BeGeLi2Se4 (I-4) by HSE => direction-averaged hole mass mh (harmonic mean) 0.459 m0
hafnium disulphide (HfS2) (R-3m), two-dimensional structure, 1 layer by mTASK => direction-averaged hole mass mh (harmonic mean) 0.293 m0
Zr4I4Br3Cl (P1) by HSE06+D3(BJ) => direction-averaged hole mass mh (harmonic mean) 0.870 m0, mixing enthalpy with respect to Cm ZrICl and Cm ZrIBr 1.229 meV per atom
Al6As6Ga3InSb4 (C2) by r²SCAN => direction-averaged hole mass mh (harmonic mean) 0.181 m0, mixing enthalpy with respect to I-4m2 Ga2Al3As3Sb2 and I-4m2 In2Al3As3Sb2 1.240 meV per atom
Al7As2P4Sb (P1) by r²SCAN => direction-averaged hole mass mh (harmonic mean) 0.339 m0, polycrystalline shear modulus in the Voigt-Reuss-Hill approximation 46.73 GPa, aggregate Young's modulus Y (VRH) 117.4 GPa, mixing enthalpy with respect to R3 Al7P4Sb3 and R3 Al7P4As3 6.031 meV per atom, Voigt-Reuss-Hill Poisson ratio ν_VRH 0.257, HV (empirical estimate) 7.056 GPa
S4Sc2Sr (Cmcm) by GGA-PBEsol => direction-averaged hole mass mh (harmonic mean) 0.572 m0
PtS10Sn4 (C2/m), two-dimensional structure, 1 layer by r2SCAN+D3(BJ) => direction-averaged hole mass mh (harmonic mean) 0.706 m0
MgGa2Se3Te (C2) by HSE => direction-averaged hole mass mh (harmonic mean) 0.415 m0
Ag3KO6Rb2 (P2/m) by r²SCAN => direction-averaged hole mass mh (harmonic mean) 1.691 m0, polycrystalline shear modulus in the Voigt-Reuss-Hill approximation 23.37 GPa, aggregate Young's modulus Y (VRH) 60.92 GPa, mixing enthalpy with respect to Pmmm RbAgO2 and Pmmm KAgO2 2.500 meV per atom, Voigt-Reuss-Hill Poisson ratio ν_VRH 0.303, longitudinal wave velocity of the polycrystalline aggregate 3.995 km s⁻¹
Cu2SeSiTe2 (Cmc21) by BEEF-vdW => direction-averaged hole mass mh (harmonic mean) 0.522 m0
AgAlSe2SiTe2 (C2) by WC (remark: doubtful) => direction-averaged hole mass mh (harmonic mean) 0.758 m0
BiO4Sc (P2/c) by GGA-PBEsol (remark: doubtful) => direction-averaged hole mass mh (harmonic mean) 2.211 m0
MoO11Ta2W (R3m), two-dimensional structure, 1 layer by HISS (remark: doubtful) => direction-averaged hole mass mh (harmonic mean) 1.399 m0
CdHg4Se2Te4Zn (C2) by HSE => direction-averaged hole mass mh (harmonic mean) 1.483 m0, mixing enthalpy with respect to C2 CdHg2SeTe2 and C2 ZnHg2SeTe2 0.428 meV per atom
CoCl3 (C2/m), sheet, 2 layers by GLLB-SC (remark: doubtful) => direction-averaged hole mass mh (harmonic mean) 3.347 m0
LuS3Y (Cmcm) by mBEEF => direction-averaged hole mass mh (harmonic mean) 0.661 m0